## monoclinic NiCu₂Sn₄ [#12]
DFT (r2SCAN) results
real part of the relative permittivity at 633 nm: -14
optical dielectric constant (imaginary part, 633 nm): 28

## tetragonal BaSr₂CaAu [#123]
DFT (r2SCAN) results
real part of the relative permittivity at 633 nm: -5.0
optical dielectric constant (imaginary part, 633 nm): 8.9

## tetragonal BaNiZn₂Ga [#123]
DFT (r2SCAN) results
real part of the relative permittivity at 633 nm: 12
optical dielectric constant (imaginary part, 633 nm): 26

## monoclinic ordered In₀.₅Ga₀.₅ [#12]
DFT (r2SCAN) results
real part of the relative permittivity at 633 nm: -33
optical dielectric constant (imaginary part, 633 nm): 33

## tetragonal Ta₃Ru₄Zn [#123]
DFT (r2SCAN) results
real part of the relative permittivity at 633 nm: 14
optical dielectric constant (imaginary part, 633 nm): 28

## hexagonal NiSn [#191]
DFT (r2SCAN) results
real part of the relative permittivity at 633 nm: -3.4
optical dielectric constant (imaginary part, 633 nm): 13

## RhPt5Zn6 [P2/m]
DFT (r2SCAN) results
real part of the relative permittivity at 633 nm: -5.9
optical dielectric constant (imaginary part, 633 nm): 16

## monoclinic RhAu₂Zn₆ [#12]
DFT (r2SCAN) results
real part of the relative permittivity at 633 nm: -2.3
optical dielectric constant (imaginary part, 633 nm): 20

## Sr2InAl [P4/mmm]
DFT (r2SCAN) results
real part of the relative permittivity at 633 nm: -6.4
optical dielectric constant (imaginary part, 633 nm): 13

## tetragonal Cu₅ZnAl₂ [#123]
DFT (r2SCAN) results
real part of the relative permittivity at 633 nm: -4.7
optical dielectric constant (imaginary part, 633 nm): 2.7

## cubic Li₂CuSn [#216]
DFT (r2SCAN) results
real part of the relative permittivity at 633 nm: -4.7
optical dielectric constant (imaginary part, 633 nm): 1.2

## monoclinic La₂PdAu₂ [#12]
DFT (r2SCAN) results
real part of the relative permittivity at 633 nm: -4.7
optical dielectric constant (imaginary part, 633 nm): 12